Calculated properties

Br1 H1 I1 Sm1 [R3m, No. 160] was studied in r2SCAN+rVV10 (remark: 4f levels left out), where its E_exf per unit area equals 14.1 meV Å⁻², its E_exfol/atom equals 48 meV/atom, its ΔV_vac across the monolayer equals 0.18 eV and its layer thickness d (between outermost atomic centres) equals 4.07 Å.